* Bi2O2Se(112)/Si(111) heterojunction, coincidence cell 3: r2SCAN+rVV10 with HSE06 band edges valence band step from Si to Bi2O2Se -1.18 eV, conduction band step from Si to Bi2O2Se -1.35 eV
* Al(100) deposited on Rb2HgO2(110), coincidence cell 3: r2SCAN+rVV10 (remark: this method failed a lab check: work of separation) work of separation 1.45 J m-2
* WS2(0001) deposited on MgTiO3(01-12), coincidence cell 2: r2SCAN+rVV10 work of separation 0.425 J m-2, shortest interatomic distance across the interface 2.89 Å, interface dipole (ID) -0.0449 eV
* P-3m1 MgBe2N2(0001) on I-42d CuGaS2(101): r2SCAN+rVV10 with HSE06 band edges valence band step from CuGaS2 to MgBe2N2 -0.354 eV, conduction band step from CuGaS2 to MgBe2N2 2.89 eV
* Mn4FeCo3 (Immm), (114)-oriented surface: r2SCAN surface energy per unit area 2.30 J m-2
* SnS2(0001)/HfSiO4(101) heterojunction: r2SCAN+rVV10 with HSE06 band edges valence band step from HfSiO4 to SnS2 -0.500 eV, conduction band step from HfSiO4 to SnS2 -5.51 eV
* Bi2Se3/WSeS bilayer: r2SCAN+rVV10 binding energy Eb 15.3 meV/Å^2, interlayer spacing 3.38 Å, interfacial dipole shift 0.0283 eV
* tetragonal MoO2(101) on Pb2O3(10-2): r2SCAN+rVV10 with HSE06 band edges (remark: this method failed a lab check: a barrier's change between two metals on one substrate) electron injection barrier 0.109 eV, hole injection barrier 1.88 eV